First-principles data

With PBEsol, we obtain for Cd1 S6 Si2 Zn1 (R3) a crystallographic density Dx of 3.844 g/cm³, a mean nearest-neighbor separation of 2.282 angstrom, an a of 6.007 angstrom, a cell length c of 17.68 angstrom and an average distance from the S site to its first coordination shell of 2.298 angstrom.
Calculations on B2 NbRu (Pm-3m) with rVV10 yield a N(E) within ~0.2 eV of EF of 1.664 states/eV per atom and a mean carrier speed at the Fermi energy of 3.055 10⁵ m/s.
With PET-OMat-S (machine-learned potential), we obtain for CaS3 (Pmm2) (remark: without LO-TO splitting) a highest Γ-point phonon frequency of 318 cm⁻¹.
With PBE, we obtain for LaZrFe4Si4 (C2/m) a volume of 14.9 Å³/atom.
With HSE06@PBE, we obtain for a two-dimensional structure of Bi1 Sb1 Sn1 Te4 (under an in-plane biaxial strain of -1%) an EA of 3.89 eV.
With LDA, we obtain for C8 Hf7 Zr1 (C2/m) (under 10 GPa) a theoretical band-gap energy of 0.00 eV.
With PBE, we obtain for Si7 Sn1 (P-43m) (-0.5% equibiaxial strain in (001)) a volume of 22.0 Å³/atom.
With PBEsol, we obtain for CdZn2O3 (I-4m2) an a of 3.317 angstrom, a cell length c of 14.37 angstrom, a crystallographic density Dx of 6.116 g/cm³, a mean nearest-neighbor separation of 2.015 angstrom, a minimum first-shell distance around O of 1.980 angstrom and a maximum distance from O to its first-shell neighbors of 2.187 angstrom.
Calculations on willemite-II Si3N4 with PBE yield an ε∞ (isotropic average) of 4.665. Experiment gives Si3N4 (amorphous) an electronic permittivity of 3.8.
Calculations on Al1 As3 Ga1 In1 (P3m1) with PET-OMat-S (machine-learned potential) yield a single-crystal elastic constant C44 of 29.04 GPa, a Poisson's ratio from the Hill-averaged bulk and shear moduli of 0.258, a HV (empirical estimate) of 4.922 GPa, a polycrystalline P-wave velocity of 4.603 km s⁻¹, a transverse elastic wave velocity in the polycrystal of 2.629 km s⁻¹ and a Debye temperature (elastic) of 295.1 K.
With PBE, we obtain for C1 Na4 O6 Zr1 (C2) (+3% equibiaxial strain in (010)) an a of 11.47 angstrom, a b lattice parameter of 5.797 angstrom, a cell length c of 6.494 angstrom, a crystallographic density Dx of 2.676 g/cm³, a mean nearest-neighbor separation of 1.843 angstrom and a minimum first-shell distance around Na of 2.252 angstrom.
Calculations on double perovskite Ba2YNbO6 (+0.75% equibiaxial strain in (001)) with PBE (remark: doubtful) yield a me* of 0.69 m_e.
Calculations on Cu1 In1 Sn2 (Pmma) with SevenNet-l3i5 (machine-learned potential) yield a formation energy from the elements of 0.11 eV atom⁻¹.
With PET-OMat-S (machine-learned potential), we obtain for Mg1 O2 Zn1 (P3m1) (-1% equibiaxial strain in (0001)) a volume of 12.2 Å³/atom.
With PBEsol, we obtain for Fe1 O4 Ti1 (C222) (-1.5% axial strain in the [110] direction) a volume of 10.7 Å³/atom.
Calculations on Ca1 Cu2 O4 Sr1 (P4/mmm) (-3% biaxial strain parallel to (110), zero out-of-plane strain) with PET-OMat-S (machine-learned potential) yield a strain energy of 20.97 meV atom⁻¹ and a half-trace of the in-plane stress tensor (compression negative) of -9.352 GPa.